Relaxed structures from a DFT study of interstitial H in amorphous In-Si oxide (In:Si = 14:1)

They can include metastable forms and reference structures, such as a clean host or a free molecule. Learned potentials proposed many of the starting structures, and made any amorphous part.

A periodic cell (HIn56O92Si4, charge +1), relaxed in r2SCAN:
153
Lattice="12.577 0 0 0 12.577 0 0 0 12.577" pbc="T T T"
Si 6.362 4.745 0.021
In 10.988 0.417 0.119
In 0.231 3.563 0.199
In 3.17 9.077 0.284
In 4.234 12.227 0.4
O 7.233 1.717 0.622
O 4.985 4.129 0.616
O 3.22 6.637 0.563
O 7.371 11.401 0.635
In 9.037 2.834 0.717
O 2.218 3.374 0.71
O 7.709 8.648 0.65
O 1.232 8.774 0.792
O 2.507 11.132 0.818
O 12.358 11.483 0.757
O 7.689 4.497 0.865
In 1.086 6.74 0.874
O 11.358 7.333 0.857
In 11.804 9.425 0.868
O 12.171 1.823 1.049
O 4.227 1.628 1.139
In 6.019 9.945 1.644
O 0.274 5.012 1.712
O 9.743 0.919 1.828
In 10.745 5.506 1.793
O 9.888 10.293 1.835
In 4.26 5.574 2.01
O 4.332 8.739 2.077
O 8.974 6.48 2.296
O 5.09 11.811 2.301
In 5.967 1.585 2.368
In 8.431 11.945 2.355
In 2.683 2.342 2.54
O 9.792 3.721 2.499
In 8.851 8.48 2.47
In 1.084 11.361 2.485
O 12.398 9.596 2.942
In 11.243 2.036 2.976
In 7.818 4.944 3.042
O 1.527 7.026 3.124
O 2.151 0.422 3.2
O 5.873 6.268 3.209
O 7.487 9.971 3.229
O 3.254 4.297 3.314
O 6.536 3.364 3.405
O 0.637 2.79 3.59
In 2.99 8.46 3.581
O 12.037 12.526 3.564
O 7.268 0.505 3.659
In 1.184 4.908 3.695
In 10.867 10.688 3.877
O 4.38 1.614 4.02
O 11.709 5.777 3.957
O 2.309 10.335 4.048
In 12.224 7.82 4.093
In 3.883 12.018 4.083
O 10.109 8.505 4.217
Si 5.593 6.661 4.791
O 9.278 11.778 4.775
O 10.254 2.519 4.868
O 4.027 7.198 4.919
In 0.769 0.955 4.952
In 5.17 3.265 5.033
O 8.58 5.547 4.973
In 8.489 1.398 5.061
In 7.301 10.654 5.23
O 5.148 10.806 5.219
O 6.601 7.753 5.446
In 10.588 4.954 5.482
O 5.759 5.253 5.637
O 0.921 8.112 5.744
O 11.854 10.436 5.718
O 1.768 5.235 5.773
In 8.812 7.666 5.82
O 2.407 12.286 5.875
O 1.721 2.524 6.056
In 1.388 10.336 6.125
O 7.019 2.491 6.201
O 12.012 0.699 6.589
O 12.194 3.971 6.592
O 8.65 9.603 6.612
Si 1.239 3.961 6.654
In 7.568 4.567 6.661
O 10.65 6.825 6.695
In 2.673 7.078 6.657
In 10.531 11.753 6.666
O 4.292 3.073 6.909
In 3.171 1.338 7.002
In 10.78 2.372 7.003
O 9.166 0.894 7.117
O 3.072 9.294 7.112
O 6.987 11.637 7.053
O 9.572 4.178 7.175
In 4.751 10.757 7.274
In 12.249 7.933 7.522
O 7.975 6.626 7.585
O 4.82 0.322 7.882
In 6.954 0.986 7.867
O 4.205 6.359 7.878
In 6.049 7.256 8.007
O 0.492 9.872 8.066
O 1.823 4.088 8.176
O 6.03 9.352 8.254
In 4.097 4.326 8.536
O 6.356 4.579 8.503
O 1.431 7.125 8.469
In 8.013 10.405 8.514
O 2.106 0.813 8.704
In 9.699 6.088 8.656
O 10.202 11.171 8.696
O 11.088 2.047 9.06
O 11.1 8.133 9.236
In 2.237 9.211 9.196
O 3.857 10.735 9.36
In 0.521 1.583 9.634
O 6.934 2.241 9.573
O 11.431 5.374 9.553
O 7.831 12.386 9.553
Si 7.204 3.83 9.693
O 8.741 4.26 9.671
In 3.841 0.248 9.808
In 9.866 0.448 9.762
In 1.069 5.327 9.75
In 11.692 10.121 9.777
H 5.326 2.344 9.981
O 4.34 2.493 10.001
O 5.871 7.359 10.148
In 5.356 9.553 10.348
O 3.216 4.902 10.419
In 10.625 3.665 10.49
O 7.608 9.559 10.5
O 12.104 0.051 10.724
O 0.393 3.361 10.693
O 9.202 6.718 10.718
O 0.994 10.049 10.706
O 3.426 8.397 10.797
O 6.46 4.264 11.069
In 4.205 6.499 11.218
In 11.18 7.138 11.194
O 5.335 0.095 11.265
O 2.603 0.718 11.506
O 9.72 1.971 11.452
O 0.547 6.362 11.463
In 7.504 7.45 11.489
In 7.349 0.376 11.606
O 10.744 9.376 11.616
O 9.468 12.022 11.633
In 1.217 11.76 11.8
In 3.652 2.81 11.982
In 8.82 10.148 12.17
O 4.962 10.094 12.344
O 10.732 4.319 12.517
O 6.007 6.344 12.576

A periodic cell (HIn56O92Si4, charge +1), relaxed in HSE06:
153
Lattice="12.577 0 0 0 12.577 0 0 0 12.577" pbc="T T T"
Si 6.362 4.747 0.006
In 10.993 0.419 0.139
In 0.221 3.562 0.19
In 3.17 9.077 0.292
In 4.23 12.209 0.417
O 3.221 6.637 0.548
O 7.256 1.681 0.649
O 4.976 4.142 0.59
O 7.738 8.638 0.631
O 7.385 11.376 0.643
In 9.035 2.828 0.722
O 2.197 3.286 0.68
O 1.217 8.763 0.726
In 1.083 6.742 0.846
O 11.346 7.339 0.846
O 2.5 11.116 0.837
O 12.364 11.487 0.768
O 7.666 4.481 0.876
In 11.807 9.428 0.87
O 12.128 1.854 1.057
O 4.253 1.61 1.179
In 6.023 9.938 1.648
O 0.27 5.024 1.685
O 9.748 0.905 1.843
In 10.735 5.509 1.77
O 9.894 10.286 1.863
In 4.248 5.566 1.99
O 4.325 8.743 2.079
O 8.972 6.476 2.313
O 5.088 11.79 2.307
In 8.445 11.931 2.343
In 5.993 1.565 2.391
In 2.681 2.341 2.544
O 9.794 3.726 2.48
In 8.859 8.476 2.468
In 1.087 11.369 2.499
O 12.402 9.598 2.938
In 11.237 2.039 2.983
In 7.825 4.929 3.048
O 1.51 7.046 3.103
O 2.167 0.424 3.208
O 3.185 4.311 3.232
O 5.844 6.231 3.217
O 7.482 9.948 3.237
O 6.592 3.32 3.437
O 0.631 2.786 3.59
In 2.988 8.45 3.574
O 12.057 12.521 3.574
O 7.292 0.463 3.674
In 1.164 4.912 3.671
In 10.879 10.683 3.891
O 4.407 1.605 4.025
O 11.706 5.783 3.951
In 12.228 7.819 4.078
O 2.32 10.324 4.055
In 3.886 12.019 4.088
O 10.113 8.496 4.222
Si 5.552 6.596 4.802
O 9.302 11.757 4.806
In 0.775 0.969 4.95
O 10.243 2.491 4.854
O 3.994 7.16 4.902
O 8.579 5.56 4.978
In 8.502 1.376 5.069
In 5.252 3.169 5.092
In 7.311 10.699 5.225
O 5.164 10.851 5.243
In 10.594 4.998 5.495
O 6.54 7.669 5.514
O 5.747 5.178 5.616
O 1.75 5.239 5.745
O 0.902 8.112 5.742
O 11.868 10.48 5.723
In 8.795 7.661 5.824
O 2.394 12.294 5.886
O 1.725 2.53 6.058
In 1.389 10.331 6.121
O 7.052 2.479 6.225
O 12.03 0.745 6.592
Si 1.231 3.969 6.632
O 12.187 3.973 6.564
In 2.66 7.078 6.649
O 8.562 9.568 6.61
In 7.572 4.586 6.668
O 10.639 6.841 6.712
In 10.575 11.806 6.675
O 4.291 3.042 6.936
In 3.139 1.336 7.04
In 10.772 2.393 6.995
O 9.187 0.902 7.106
O 3.065 9.312 7.113
O 7.011 11.672 7.056
O 9.572 4.186 7.151
In 4.74 10.777 7.28
In 12.256 7.922 7.527
O 7.97 6.622 7.599
O 4.238 6.374 7.804
O 4.808 0.32 7.896
In 6.962 0.991 7.886
In 6.051 7.321 7.951
O 1.808 4.117 8.149
O 0.489 9.854 8.053
O 6.02 9.397 8.26
In 4.102 4.362 8.5
O 6.355 4.562 8.492
O 1.437 7.132 8.454
In 8.006 10.432 8.505
In 9.689 6.086 8.663
O 10.221 11.187 8.692
O 2.112 0.856 8.763
O 11.071 2.045 9.056
O 11.125 8.127 9.246
In 2.237 9.232 9.189
O 3.856 10.745 9.366
O 11.416 5.368 9.544
In 0.493 1.603 9.633
O 6.922 2.239 9.566
O 7.856 12.401 9.571
Si 7.203 3.821 9.681
O 8.74 4.251 9.652
In 1.067 5.335 9.737
In 3.859 0.25 9.828
In 9.88 0.446 9.794
In 11.689 10.101 9.761
H 5.313 2.362 10.021
O 4.333 2.501 10.055
O 5.862 7.393 10.118
O 3.217 4.985 10.329
In 5.346 9.563 10.35
In 10.616 3.669 10.491
O 7.608 9.58 10.487
O 0.377 3.372 10.688
O 9.198 6.739 10.706
O 0.988 10.105 10.662
O 12.117 0.106 10.768
O 3.416 8.419 10.799
O 6.484 4.25 11.066
In 4.204 6.525 11.196
In 11.172 7.137 11.193
O 5.348 0.087 11.292
O 0.527 6.356 11.447
O 9.722 1.979 11.464
In 7.494 7.468 11.454
In 7.353 0.353 11.629
O 2.66 0.653 11.552
O 10.753 9.388 11.617
O 9.475 12.024 11.658
In 1.215 11.76 11.814
In 3.683 2.736 12.03
In 8.826 10.14 12.155
O 4.966 10.08 12.352
O 10.729 4.332 12.505
O 6.015 6.342 12.529

A periodic cell (HIn56O92Si4, charge +1), relaxed in r2SCAN:
153
Lattice="12.577 0 0 0 12.577 0 0 0 12.577" pbc="T T T"
Si 6.36 4.713 0.033
O 5.996 6.317 0.016
In 10.975 0.408 0.088
In 0.236 3.574 0.236
In 3.16 9.071 0.283
In 4.353 12.168 0.428
O 7.233 1.756 0.576
O 3.198 6.667 0.558
O 7.287 11.43 0.606
In 9.065 2.845 0.697
O 2.248 3.409 0.68
O 4.987 4.118 0.662
O 7.711 8.66 0.677
O 2.551 11.171 0.755
O 12.358 11.48 0.767
O 7.699 4.498 0.874
In 1.063 6.782 0.883
O 11.363 7.342 0.873
O 1.232 8.83 0.874
In 11.762 9.435 0.88
O 4.235 1.604 1.018
O 12.166 1.816 1.039
O 0.286 5.038 1.727
In 6.019 9.888 1.665
O 9.742 0.914 1.802
In 10.746 5.509 1.813
O 9.861 10.334 1.85
In 4.306 5.652 1.982
O 4.314 8.703 2.091
In 5.958 1.724 2.323
O 8.982 6.494 2.311
O 5.097 11.754 2.339
In 8.351 11.991 2.31
In 2.712 2.337 2.434
In 1.108 11.317 2.448
O 9.791 3.712 2.528
In 8.858 8.499 2.489
In 11.225 2.025 2.962
O 12.362 9.608 2.955
O 2.168 0.407 3.102
In 7.822 4.965 3.052
O 5.886 6.354 3.2
O 1.523 7.032 3.15
O 7.479 9.99 3.225
O 3.321 4.339 3.336
O 6.418 3.494 3.401
O 0.681 2.804 3.522
O 7.278 0.646 3.576
In 2.983 8.467 3.61
O 12.052 12.56 3.566
In 1.191 4.922 3.7
In 10.852 10.761 3.837
O 4.332 1.681 3.924
O 11.706 5.778 3.985
O 2.284 10.341 4.045
In 12.203 7.835 4.116
In 3.893 12.045 4.068
O 10.094 8.509 4.242
In 0.866 1 4.813
Si 5.648 6.77 4.779
O 9.207 11.758 4.761
O 10.316 2.405 4.915
In 4.877 3.52 4.857
O 8.583 5.508 4.995
O 4.078 7.284 4.974
In 8.501 1.323 5.101
In 7.233 10.524 5.245
O 5.1 10.784 5.223
O 6.701 7.891 5.32
In 10.588 4.95 5.521
O 5.791 5.367 5.639
O 11.813 10.453 5.696
O 1.766 5.241 5.777
In 8.833 7.652 5.842
O 0.904 8.119 5.768
O 2.408 12.325 5.808
O 1.703 2.542 6.027
In 1.365 10.34 6.112
O 7.101 2.403 6.27
O 12.13 0.613 6.591
O 12.185 3.948 6.595
In 7.528 4.479 6.647
Si 1.232 3.968 6.666
O 10.638 6.814 6.737
In 2.69 7.069 6.696
O 8.742 9.636 6.653
In 10.32 11.498 6.687
O 4.272 3.138 6.798
In 3.186 1.379 6.966
O 6.977 11.6 7.031
In 10.783 2.346 7.05
O 3.053 9.3 7.114
O 9.287 0.783 7.165
O 9.559 4.146 7.201
H 0.231 0.481 7.283
In 4.727 10.762 7.286
O 7.931 6.608 7.573
In 12.244 7.944 7.556
O 4.802 0.336 7.839
In 6.916 0.962 7.898
O 4.191 6.275 7.93
In 6.019 7.178 8.094
O 0.476 9.922 8.059
O 1.809 4.101 8.182
O 5.997 9.305 8.242
O 1.941 0.725 8.516
O 6.377 4.442 8.519
O 1.435 7.147 8.48
In 4.105 4.201 8.607
In 7.961 10.363 8.552
In 9.645 6.045 8.679
O 10.156 11.121 8.753
O 11.186 2.006 9.07
In 2.223 9.247 9.189
O 11.116 8.177 9.262
O 3.833 10.789 9.352
O 7.786 12.299 9.523
O 11.425 5.402 9.556
In 9.844 0.455 9.723
O 7.192 2.14 9.656
Si 7.23 3.745 9.742
O 8.744 4.295 9.749
In 3.779 0.369 9.758
In 1.075 5.353 9.767
In 11.684 10.159 9.821
In 0.664 1.558 9.859
O 4.129 2.487 9.903
O 5.86 7.351 10.191
In 5.323 9.589 10.348
In 10.671 3.662 10.48
O 3.182 4.93 10.47
O 7.554 9.533 10.523
O 0.38 3.416 10.729
O 9.187 6.771 10.711
O 0.981 9.979 10.739
O 12.048 12.526 10.705
O 3.423 8.426 10.784
O 6.432 4.202 11.089
O 5.259 0.026 11.211
In 4.186 6.521 11.217
In 11.168 7.164 11.186
O 2.284 0.838 11.289
O 9.798 1.985 11.447
In 7.272 0.476 11.5
O 0.545 6.428 11.463
In 7.491 7.454 11.529
O 10.693 9.406 11.645
O 9.389 12.079 11.62
In 1.206 11.712 11.792
In 3.646 2.895 11.858
In 8.759 10.202 12.159
O 4.976 10.038 12.37
O 10.735 4.335 12.54

A periodic cell (HIn56O92Si4, charge +1), relaxed in HSE06:
153
Lattice="12.577 0 0 0 12.577 0 0 0 12.577" pbc="T T T"
Si 6.368 4.718 0.014
In 10.98 0.412 0.11
In 0.23 3.577 0.24
In 3.161 9.09 0.292
In 4.331 12.179 0.434
O 7.25 1.726 0.595
O 4.982 4.134 0.623
O 3.211 6.661 0.574
O 7.307 11.417 0.614
In 9.061 2.839 0.702
O 2.238 3.371 0.675
O 7.728 8.663 0.664
O 1.224 8.816 0.824
O 2.54 11.175 0.759
O 12.358 11.474 0.779
O 7.686 4.484 0.879
In 1.067 6.779 0.866
O 11.359 7.338 0.857
In 11.762 9.428 0.883
O 4.245 1.61 1.034
O 12.142 1.839 1.05
O 0.284 5.048 1.721
In 6.022 9.91 1.66
O 9.752 0.907 1.815
In 10.737 5.511 1.797
O 9.864 10.322 1.88
In 4.289 5.6 1.981
O 4.301 8.758 2.09
In 5.971 1.7 2.336
O 8.98 6.493 2.323
O 5.091 11.767 2.332
In 8.37 11.986 2.302
In 2.711 2.325 2.439
O 9.792 3.715 2.51
In 8.847 8.498 2.499
In 1.103 11.32 2.462
In 11.223 2.026 2.97
O 12.364 9.597 2.952
O 2.174 0.4 3.108
In 7.824 4.954 3.054
O 1.523 7.034 3.144
O 5.848 6.332 3.189
O 7.466 9.979 3.233
O 3.304 4.313 3.327
O 6.417 3.482 3.391
O 0.683 2.799 3.523
O 7.303 0.628 3.579
In 2.987 8.454 3.599
O 12.066 12.548 3.569
In 1.18 4.918 3.694
In 10.861 10.749 3.845
O 4.341 1.668 3.92
O 11.708 5.78 3.992
O 2.287 10.323 4.048
In 12.207 7.829 4.112
In 3.892 12.04 4.069
O 10.091 8.492 4.249
In 0.866 0.999 4.813
Si 5.628 6.735 4.772
O 9.219 11.739 4.77
O 10.313 2.378 4.903
In 4.882 3.488 4.857
O 8.583 5.499 4.995
O 4.064 7.27 4.967
In 8.51 1.316 5.104
In 7.254 10.579 5.243
O 5.124 10.836 5.244
O 6.684 7.834 5.33
In 10.589 4.987 5.539
O 5.782 5.321 5.607
O 11.819 10.485 5.698
O 1.754 5.236 5.764
O 0.887 8.111 5.771
O 2.399 12.326 5.808
In 8.813 7.657 5.852
O 1.694 2.538 6.034
In 1.363 10.326 6.109
O 7.121 2.397 6.274
O 12.137 0.637 6.592
O 12.177 3.947 6.581
In 7.525 4.478 6.641
Si 1.223 3.968 6.658
In 2.69 7.064 6.695
O 8.704 9.634 6.657
In 10.342 11.527 6.69
O 4.258 3.124 6.798
O 10.621 6.826 6.76
In 3.17 1.374 6.976
In 10.777 2.354 7.047
O 6.99 11.626 7.044
O 9.303 0.784 7.136
O 3.05 9.312 7.116
O 9.556 4.148 7.183
H 0.236 0.513 7.28
In 4.728 10.773 7.292
O 7.921 6.603 7.581
In 12.254 7.922 7.566
O 4.796 0.341 7.85
In 6.918 0.971 7.9
O 4.221 6.277 7.883
O 0.476 9.895 8.047
In 6.02 7.214 8.088
O 1.798 4.118 8.17
O 5.995 9.329 8.247
O 1.944 0.751 8.536
O 6.38 4.427 8.51
O 1.446 7.143 8.472
In 7.957 10.39 8.549
In 4.106 4.208 8.598
In 9.632 6.023 8.681
O 10.181 11.131 8.751
O 11.173 2 9.07
In 2.228 9.263 9.183
O 11.153 8.16 9.281
O 3.844 10.796 9.354
O 7.82 12.316 9.537
O 7.179 2.135 9.643
O 11.412 5.389 9.557
Si 7.233 3.735 9.729
O 8.748 4.277 9.734
In 3.786 0.381 9.766
In 9.871 0.446 9.759
In 1.076 5.351 9.765
In 11.681 10.128 9.81
In 0.665 1.561 9.876
O 4.099 2.507 9.922
O 5.848 7.386 10.184
O 3.19 4.982 10.428
In 5.316 9.596 10.352
In 10.671 3.653 10.486
O 7.553 9.556 10.515
O 0.377 3.41 10.737
O 9.18 6.783 10.694
O 0.98 10.027 10.699
O 12.05 12.572 10.745
O 3.413 8.441 10.797
O 6.458 4.186 11.084
O 5.255 0.055 11.235
In 4.185 6.541 11.224
In 11.161 7.143 11.187
O 2.295 0.809 11.293
In 7.272 0.464 11.513
O 9.798 1.991 11.464
O 0.532 6.404 11.461
In 7.491 7.474 11.508
O 10.698 9.412 11.65
O 9.4 12.08 11.646
In 1.192 11.714 11.803
In 3.654 2.875 11.877
In 8.766 10.2 12.15
O 4.973 10.054 12.368
O 10.74 4.344 12.533
O 6.017 6.317 12.55

A periodic cell (HIn56O92Si4, charge +1), relaxed in r2SCAN:
153
Lattice="12.577 0 0 0 12.577 0 0 0 12.577" pbc="T T T"
In 0.234 3.546 0.174
O 1.138 8.772 0.399
In 3.214 9.011 0.396
In 4.174 12.22 0.419
O 7.236 1.679 0.614
O 4.982 4.15 0.628
O 3.234 6.705 0.558
O 7.742 8.632 0.637
In 9.031 2.826 0.686
O 2.226 3.372 0.65
O 7.398 11.368 0.671
O 12.322 11.499 0.763
O 7.685 4.481 0.877
In 1.071 6.748 0.854
O 11.354 7.35 0.863
In 11.733 9.447 0.928
O 2.481 11.049 0.883
O 12.175 1.781 0.987
O 4.252 1.642 1.095
O 0.279 5.016 1.695
In 6.026 9.946 1.685
O 9.755 0.902 1.769
In 10.743 5.498 1.773
O 9.894 10.289 1.893
In 4.256 5.592 1.996
O 4.335 8.73 2.194
O 8.981 6.455 2.327
O 5.075 11.815 2.299
In 5.969 1.561 2.355
In 8.472 11.944 2.366
In 2.703 2.358 2.476
O 9.803 3.698 2.473
In 8.85 8.455 2.461
In 1.047 11.399 2.511
In 11.229 2.015 2.931
O 12.434 9.585 2.939
In 7.83 4.909 3.053
O 1.518 7.095 3.066
O 2.146 0.453 3.172
O 5.865 6.248 3.223
O 7.489 9.933 3.243
O 3.21 4.319 3.264
O 6.569 3.32 3.419
O 0.607 2.786 3.554
O 12.027 12.502 3.596
O 7.26 0.457 3.665
In 1.167 4.907 3.667
In 2.995 8.485 3.711
In 10.868 10.643 3.927
O 4.38 1.619 3.979
O 11.712 5.775 3.968
In 12.234 7.81 4.108
O 2.278 10.365 4.08
In 3.863 12.043 4.08
O 10.119 8.49 4.22
Si 5.566 6.607 4.808
O 9.293 11.78 4.786
In 0.759 1.002 4.93
O 10.236 2.472 4.852
O 3.993 7.123 4.948
In 5.193 3.212 5.049
O 8.573 5.554 4.997
In 8.47 1.371 5.076
In 7.269 10.682 5.198
O 5.102 10.783 5.191
In 10.586 5.021 5.533
O 6.533 7.712 5.505
O 5.759 5.197 5.633
O 1.729 5.261 5.744
In 8.77 7.661 5.829
O 0.919 8.131 5.765
O 11.832 10.407 5.788
O 2.386 12.326 5.865
O 1.698 2.563 6.037
O 7.006 2.475 6.195
In 1.386 10.384 6.152
O 12.036 0.728 6.605
Si 1.222 3.994 6.646
O 12.174 3.996 6.596
O 8.575 9.588 6.588
In 7.549 4.56 6.701
O 10.629 6.883 6.743
In 2.669 7.015 6.704
In 10.536 11.803 6.681
O 4.274 3.051 6.903
In 3.093 1.367 7.044
In 10.767 2.393 6.976
O 6.971 11.699 6.969
O 3.079 9.282 7.078
O 9.167 0.906 7.154
O 9.558 4.191 7.207
In 4.718 10.794 7.253
In 12.243 8.042 7.54
O 7.921 6.615 7.604
O 4.77 0.331 7.846
In 6.818 1.009 7.844
O 4.223 6.279 7.904
In 5.997 7.333 7.954
O 0.546 10 8.143
O 1.821 4.129 8.154
O 5.993 9.42 8.241
O 1.426 7.177 8.478
In 7.961 10.424 8.474
In 4.153 4.197 8.639
O 6.399 4.402 8.554
O 2.049 0.762 8.726
In 9.667 6.136 8.678
O 10.096 11.278 8.688
O 11.017 2.054 9.047
In 2.29 9.215 9.148
O 11.164 8.297 9.264
O 3.809 10.788 9.343
O 7.574 2.174 9.439
O 11.445 5.456 9.53
O 7.572 12.272 9.528
In 9.486 0.659 9.602
In 0.416 1.524 9.567
Si 7.33 3.744 9.727
In 1.078 5.329 9.737
In 3.866 0.361 9.823
O 8.769 4.454 9.816
In 11.628 10.318 9.785
O 4.258 2.473 9.973
O 5.836 7.439 10.095
O 3.196 4.943 10.446
In 5.335 9.675 10.37
In 10.665 3.721 10.473
O 7.571 9.571 10.497
O 0.352 3.322 10.648
O 9.24 6.908 10.674
O 12.166 12.46 10.662
O 3.395 8.457 10.813
O 0.999 9.961 10.789
O 6.513 3.96 11.12
In 4.202 6.559 11.154
In 11.218 7.217 11.164
O 5.309 12.432 11.261
O 9.79 2.008 11.444
In 7.48 7.492 11.428
O 0.54 6.342 11.454
O 9.382 12.07 11.509
In 7.265 0.29 11.643
O 2.649 0.632 11.582
H 1.028 9.303 11.581
O 10.765 9.472 11.632
In 3.678 2.87 11.896
In 1.222 11.787 11.872
In 8.808 10.16 12.125
O 6.044 6.266 12.413
O 4.976 10.002 12.419
O 10.757 4.344 12.509
In 10.949 0.424 12.571
Si 6.377 4.671 12.56

A periodic cell (HIn56O92Si4, charge +1), relaxed in HSE06:
153
Lattice="12.577 0 0 0 12.577 0 0 0 12.577" pbc="T T T"
In 0.223 3.546 0.177
O 1.142 8.776 0.398
In 3.213 9.027 0.387
In 4.169 12.226 0.436
O 7.256 1.646 0.644
O 2.206 3.314 0.635
O 4.975 4.159 0.589
O 3.243 6.707 0.557
O 7.77 8.626 0.614
In 9.029 2.815 0.691
O 7.412 11.347 0.671
In 1.071 6.758 0.837
O 11.348 7.36 0.844
O 12.326 11.505 0.775
O 7.67 4.46 0.885
In 11.735 9.453 0.932
O 2.478 11.055 0.894
O 12.138 1.8 0.987
O 4.26 1.643 1.125
O 0.272 5.034 1.679
In 10.732 5.506 1.749
In 6.023 9.955 1.679
O 9.763 0.886 1.773
O 9.898 10.284 1.925
In 4.245 5.563 1.98
O 4.325 8.76 2.178
O 8.979 6.454 2.334
O 5.074 11.812 2.301
In 5.984 1.554 2.374
In 8.481 11.936 2.352
In 2.695 2.352 2.479
O 9.807 3.702 2.455
In 8.849 8.456 2.461
In 1.05 11.396 2.527
In 11.221 2.009 2.934
O 12.428 9.587 2.942
In 7.841 4.895 3.056
O 1.508 7.108 3.059
O 2.156 0.45 3.178
O 3.155 4.321 3.208
O 5.827 6.223 3.22
O 7.475 9.918 3.242
O 6.582 3.31 3.428
O 0.598 2.78 3.552
O 12.044 12.493 3.606
O 7.29 0.441 3.663
In 1.144 4.906 3.653
In 2.998 8.473 3.686
In 10.871 10.639 3.943
O 4.399 1.611 3.988
O 11.713 5.788 3.975
In 12.241 7.815 4.105
O 2.288 10.348 4.087
In 3.864 12.043 4.084
O 10.118 8.481 4.227
O 10.228 2.416 4.837
Si 5.54 6.57 4.807
O 9.305 11.753 4.821
In 0.759 1.009 4.931
O 3.976 7.115 4.941
O 8.581 5.558 4.999
In 8.484 1.33 5.095
In 5.238 3.154 5.086
In 7.273 10.691 5.197
O 5.114 10.827 5.215
O 6.508 7.661 5.517
In 10.597 5.073 5.557
O 5.755 5.154 5.615
O 1.718 5.26 5.728
In 8.753 7.654 5.833
O 0.896 8.129 5.779
O 11.846 10.439 5.793
O 2.374 12.33 5.869
O 1.699 2.565 6.042
O 7.029 2.458 6.206
In 1.389 10.378 6.151
O 12.047 0.759 6.604
Si 1.215 3.998 6.633
O 12.167 3.996 6.569
O 8.504 9.556 6.591
In 7.551 4.564 6.698
In 2.663 7.009 6.7
In 10.574 11.835 6.692
O 10.616 6.903 6.776
O 4.275 3.023 6.922
In 10.764 2.404 6.965
O 6.994 11.719 6.967
In 3.072 1.36 7.063
O 3.073 9.3 7.087
O 9.194 0.907 7.157
O 9.559 4.195 7.182
In 4.711 10.799 7.262
O 7.912 6.602 7.608
In 12.254 8.042 7.56
O 4.762 0.326 7.861
In 6.807 1.004 7.851
O 4.245 6.278 7.856
In 5.997 7.354 7.935
O 1.8 4.152 8.14
O 0.553 10.002 8.148
O 5.985 9.433 8.238
O 1.438 7.188 8.47
In 7.952 10.443 8.464
In 4.15 4.202 8.632
O 6.403 4.388 8.553
In 9.658 6.124 8.681
O 10.107 11.282 8.684
O 2.047 0.794 8.756
O 11.012 2.053 9.044
In 2.292 9.231 9.148
O 11.209 8.314 9.291
O 7.598 2.173 9.401
O 3.821 10.793 9.358
O 11.438 5.454 9.528
O 7.578 12.278 9.541
In 9.48 0.666 9.601
In 0.402 1.531 9.581
Si 7.343 3.732 9.714
In 1.076 5.341 9.733
In 3.869 0.368 9.836
O 8.777 4.45 9.804
In 11.635 10.327 9.789
O 4.224 2.489 9.993
O 5.829 7.461 10.083
O 3.193 4.999 10.391
In 5.33 9.658 10.364
In 10.667 3.722 10.477
O 7.567 9.579 10.483
O 0.338 3.323 10.654
O 9.242 6.927 10.651
O 12.175 12.471 10.68
O 3.392 8.463 10.813
O 1.007 9.983 10.793
O 6.551 3.911 11.122
In 4.202 6.57 11.151
In 11.216 7.223 11.158
O 5.306 12.502 11.297
O 0.533 6.353 11.444
In 7.484 7.501 11.403
O 9.788 2.016 11.451
O 9.378 12.079 11.517
O 2.66 0.605 11.597
H 1.029 9.322 11.568
O 10.768 9.496 11.641
In 7.268 0.274 11.665
In 3.685 2.821 11.924
In 1.219 11.791 11.891
In 8.809 10.157 12.101
O 6.068 6.245 12.354
O 4.977 10.014 12.408
O 10.76 4.356 12.5
Si 6.385 4.656 12.539
In 10.946 0.424 12.575
